DFT results

Crystal	Space group	Theory	Shortest center-to-vertex distance in the Br coordination polyhedron [Å]	Distance from Br to its farthest first-shell neighbor [Å]
C20H28Br2O4	P21/c	HSE06+D3	1.885	1.885